DFT results

DFT-PBEsol predicts that Be₃ZnSeTe₃ (Pmm2) has an isotropic shear modulus μ (Hill approximation) of 36.96 GPa, a Young's modulus E in the Hill approximation of 92.18 GPa, a ν (Hill average) of 0.247, a polycrystalline longitudinal elastic wave velocity vl of 4.595 km s⁻¹, a shear sound speed (polycrystalline) of 2.664 km s⁻¹ and a Debye temperature ΘD from the average sound velocity of 313.7 K. DFT-PBEsol gives ordered CdS₀.₂Se₀.₆Te₀.₂ (R3m) an isotropic shear modulus μ (Hill approximation) of 15.05 GPa, a Young's modulus E in the Hill approximation of 41.07 GPa, a c11 of 74.96 GPa, a c12 of 40.25 GPa, a c13 of 35.89 GPa and a c33 of 81.05 GPa. EAM (force field) gives Ti₃CuAl₂ (P2/m) an isotropic shear modulus μ (Hill approximation) of 32.71 GPa, a Young's modulus E in the Hill approximation of 88.43 GPa, a ν (Hill average) of 0.352, a polycrystalline longitudinal elastic wave velocity vl of 5.711 km s⁻¹, a shear sound speed (polycrystalline) of 2.730 km s⁻¹ and a Debye temperature ΘD from the average sound velocity of 359.3 K. DFT-PBEsol predicts that FrHO (Cmc2₁) has an isotropic shear modulus μ (Hill approximation) of 11.00 GPa, a Young's modulus E in the Hill approximation of 28.48 GPa, a ν (Hill average) of 0.295, a polycrystalline longitudinal elastic wave velocity vl of 2.305 km s⁻¹, a shear sound speed (polycrystalline) of 1.244 km s⁻¹ and a Debye temperature ΘD from the average sound velocity of 155.8 K. PET-OMat-S (machine-learned potential) gives ordered Ba₀.₇₅Sr₀.₂₅LaNSe (P1) an isotropic shear modulus μ (Hill approximation) of 17.62 GPa, a Young's modulus E in the Hill approximation of 45.85 GPa, a maximum zone-centre phonon frequency ω_max of the modelled cell of 515.0 1/cm, a ΔH_mix relative to BaLaNSe (Pca21) and SrLaNSe (Pca21) of 6.825 meV/atom, a ν (Hill average) of 0.301 and a polycrystalline longitudinal elastic wave velocity vl of 3.546 km s⁻¹. PET-OMAD-S+D3(BJ) (machine-learned potential) gives Al₃In₂GaSe₆ (Cm) an isotropic shear modulus μ (Hill approximation) of 18.32 GPa, a Young's modulus E in the Hill approximation of 47.00 GPa, a maximum zone-centre phonon frequency ω_max of the modelled cell of 387.4 1/cm, a ΔH_mix relative to In₅GaSe₆ (Cm) and Al₅GaSe₆ (Cm) of -11.03 meV/atom and a ν (Hill average) of 0.283. PET-OMAD-S (machine-learned potential) predicts that MgHf4In5 (P4/mmm) (remark: doubtful: the cell is unstable against strain in DFT) has an isotropic shear modulus μ (Hill approximation) of 24.23 GPa, a Young's modulus E in the Hill approximation of 66.18 GPa, a c11 of 123.9 GPa, a c12 of 44.55 GPa, a c13 of 66.85 GPa and a c33 of 141.7 GPa. MACE-MPA-0+D3(BJ) (machine-learned potential) gives Ti₄Fe₃RuAl₈ (P-43m) an isotropic shear modulus μ (Hill approximation) of 51.63 GPa, a Young's modulus E in the Hill approximation of 141.9 GPa, a maximum zone-centre phonon frequency ω_max of the modelled cell of 426.1 1/cm, a ΔH_mix relative to TiRuAl₂ (F-43m) and TiFeAl₂ (F-43m) of -0.947 meV/atom, a ν (Hill average) of 0.374 and a polycrystalline longitudinal elastic wave velocity vl of 7.043 km s⁻¹. PET-OMat-S (machine-learned potential) predicts that Al₆B₂N₂AsP₅ (P1) has an isotropic shear modulus μ (Hill approximation) of 58.26 GPa, a Young's modulus E in the Hill approximation of 146.1 GPa, a maximum zone-centre phonon frequency ω_max of the modelled cell of 728.9 1/cm, a ΔH_mix relative to Al₃BNP₃ (Cm) and Al₃BNAs₃ (Cm) of -19.73 meV/atom, a ν (Hill average) of 0.254 and a polycrystalline longitudinal elastic wave velocity vl of 7.872 km s⁻¹. CHGNet 0.3.0 (machine-learned potential) gives Sr₂Ag₂NiO₂Se₂ (I4/mmm) an isotropic shear modulus μ (Hill approximation) of 14.39 GPa, a Young's modulus E in the Hill approximation of 39.88 GPa, a c11 of 100.9 GPa, a c12 of 62.59 GPa, a c13 of 41.33 GPa and a c33 of 61.20 GPa. DFT-PBEsol predicts that MnFe₄Al₃ (P4/mmm) has an isotropic shear modulus μ (Hill approximation) of 121.1 GPa, a Young's modulus E in the Hill approximation of 302.8 GPa, a c11 of 308.4 GPa, a c12 of 154.3 GPa, a c13 of 146.5 GPa and a c33 of 307.8 GPa. PET-OMat-S (machine-learned potential) predicts that Ir₁₀CoNi (Cm) has an isotropic shear modulus μ (Hill approximation) of 120.8 GPa, a Young's modulus E in the Hill approximation of 319.6 GPa, a maximum zone-centre phonon frequency ω_max of the modelled cell of 213.5 1/cm, a ΔH_mix relative to Ir₅Co (Amm2) and Ir₅Ni (Amm2) of 3.021 meV/atom, a ν (Hill average) of 0.323 and a polycrystalline longitudinal elastic wave velocity vl of 4.797 km s⁻¹. DFT-r2SCAN gives ordered Ba₀.₂₅Sr₀.₅Ca₀.₂₅O (P4/mmm) an isotropic shear modulus μ (Hill approximation) of 54.29 GPa, a Young's modulus E in the Hill approximation of 135.8 GPa, a ν (Hill average) of 0.251, a polycrystalline longitudinal elastic wave velocity vl of 5.776 km s⁻¹, a shear sound speed (polycrystalline) of 3.330 km s⁻¹ and a Debye temperature ΘD from the average sound velocity of 422.7 K. DFT-r2SCAN gives LaGaTeSe (Pm) an isotropic shear modulus μ (Hill approximation) of 31.75 GPa, a Young's modulus E in the Hill approximation of 79.05 GPa, a ν (Hill average) of 0.245, a polycrystalline longitudinal elastic wave velocity vl of 3.873 km s⁻¹, a shear sound speed (polycrystalline) of 2.251 km s⁻¹ and a Debye temperature ΘD from the average sound velocity of 246.3 K. DFT-PBEsol gives ordered Al₄P₂.₅As₀.₅Bi (Pm) an isotropic shear modulus μ (Hill approximation) of 36.02 GPa, a Young's modulus E in the Hill approximation of 92.07 GPa, a maximum zone-centre phonon frequency ω_max of the modelled cell of 430.6 1/cm, a ΔH_mix relative to Al₈P₅As₃ (Pm) and Al₈P₅Bi₃ (Pm) of 10.88 meV/atom, a ν (Hill average) of 0.278 and a polycrystalline longitudinal elastic wave velocity vl of 5.493 km s⁻¹. SevenNet-0 (machine-learned potential) predicts that YSc2S3 (P-3m1) has an isotropic shear modulus μ (Hill approximation) of 28.91 GPa, a Young's modulus E in the Hill approximation of 78.46 GPa, a c11 of 130.5 GPa, a c12 of 64.45 GPa, a c13 of 81.46 GPa and a c33 of 106.3 GPa. SevenNet-l3i5 (machine-learned potential) predicts that InAuZrTe₃ (P2₁/m) (remark: doubtful: it relaxed to a cell whose proportions differ from the given one's by over 8%) has an isotropic shear modulus μ (Hill approximation) of 11.25 GPa, a Young's modulus E in the Hill approximation of 29.00 GPa, a ν (Hill average) of 0.289, a polycrystalline longitudinal elastic wave velocity vl of 2.263 km s⁻¹, a shear sound speed (polycrystalline) of 1.232 km s⁻¹ and a Debye temperature ΘD from the average sound velocity of 132.7 K. EAM (force field) predicts that Ni₄CuAg₂ (Cmcm) has an isotropic shear modulus μ (Hill approximation) of 36.12 GPa, a Young's modulus E in the Hill approximation of 98.02 GPa, a maximum zone-centre phonon frequency ω_max of the modelled cell of 255.3 1/cm, a ΔH_mix relative to Ni₄Cu₃ (I4/mmm) and Ni₄Ag₃ (I4/mmm) of 29.32 meV/atom, a ν (Hill average) of 0.357 and a polycrystalline longitudinal elastic wave velocity vl of 4.198 km s⁻¹. SevenNet-l3i5 (machine-learned potential) predicts that Hf₂PdSi₂ (Immm) has an isotropic shear modulus μ (Hill approximation) of 65.32 GPa, a Young's modulus E in the Hill approximation of 173.1 GPa, a ν (Hill average) of 0.325, a polycrystalline longitudinal elastic wave velocity vl of 4.946 km s⁻¹, a shear sound speed (polycrystalline) of 2.517 km s⁻¹ and a Debye temperature ΘD from the average sound velocity of 328.3 K. EAM (force field) gives Co3Cu4 (R-3m) an isotropic shear modulus μ (Hill approximation) of 58.90 GPa, a Young's modulus E in the Hill approximation of 154.4 GPa, a c11 of 244.7 GPa, a c12 of 99.22 GPa, a c13 of 71.93 GPa and a c33 of 249.7 GPa. MEAM (force field) predicts that Ti₂NiAl (I4/mmm) has an isotropic shear modulus μ (Hill approximation) of 89.27 GPa, a Young's modulus E in the Hill approximation of 223.5 GPa, a c11 of 262.3 GPa, a c12 of 71.57 GPa, a c13 of 114.1 GPa and a c33 of 226.4 GPa. MACE-MPA-0 (machine-learned potential) predicts that Mn₃FeB₄ (Pc) has an isotropic shear modulus μ (Hill approximation) of 202.3 GPa, a Young's modulus E in the Hill approximation of 473.0 GPa, a maximum zone-centre phonon frequency ω_max of the modelled cell of 733.2 1/cm, a ΔH_mix relative to MnB (I41/amd) and FeB (I41/amd) of 10.98 meV/atom, a ν (Hill average) of 0.169 and a polycrystalline longitudinal elastic wave velocity vl of 8.490 km s⁻¹. PET-OMat-S (machine-learned potential) gives MoRh₃Al₂ (P4/mmm) an isotropic shear modulus μ (Hill approximation) of 120.8 GPa, a Young's modulus E in the Hill approximation of 304.9 GPa, a c11 of 386.2 GPa, a c12 of 99.51 GPa, a c13 of 160.9 GPa and a c33 of 312.0 GPa. r2SCAN+D3(BJ) predicts that ordered Si₀.₂₅Ge₀.₇₅S₂ (I-42m) has an isotropic shear modulus μ (Hill approximation) of 20.72 GPa, a Young's modulus E in the Hill approximation of 51.86 GPa and a ΔH_mix relative to GeS₂ (P42/nmc) and SiS₂ (P42/nmc) of -0.461 meV/atom.